hexagonal Hf5In (10-10) (space group #189), 9.4 Å thick layer
functional: hybrid DFT (HSE06)
remark: doubtful: it includes the strain energy of another functional's geometry
surface energy σ: 2.2 J/m2

monoclinic Cu2Ge3O8 (100) (space group #12), 4.8 Å thick layer
functional: DFT (r2SCAN)
remark: not the ground state
highest spin magnetic moment among all atomic sites: 0.653 Bohr magnetons

tetragonal NbNi2 (001) (space group #139), 11.7 Å thick layer
functional: hybrid DFT (HSE06)
remark: doubtful: it includes the strain energy of another functional's geometry
surface energy σ: 2.6 J/m2

tetragonal SrMnIrP2 (100) (space group #119), 7.9 Å thick layer
functional: DFT-PBEsol
surface energy σ: 1.4 J/m2

tetragonal Nb6WPt (space group #139), neutral niobium on the platinum site (NbPt), supercell size: 32 atoms, reference: pure elements
functional: r2SCAN+SOC
formation energy: 0.8 eV

orthorhombic KCaClBr2 (110) (space group #63), 12.1 Å thick layer
functional: hybrid DFT (HSE06)
IP: 7.3 eV

rhombohedral Na4AgI5 (space group #166), potassium atom occupying a sodium lattice site (KNa) (site 1 of 2), on 1 of 16 sublattice sites
functional: DFT-PBEsol
theoretical width of the largest electronic gap close to EF: 2.484 eV
theoretical HOMO-LUMO gap: 2.484 eV

monoclinic CuSnZnMnSe4 (space group #5)
functional: DFT (LDA)
near-Fermi-level density of states (DOS, window half-width ≈ 0.4 eV): 0.238 states/eV per atom
spin polarization near the Fermi level: -0.80 %
highest spin magnetic moment among all atomic sites: 4.378 Bohr magnetons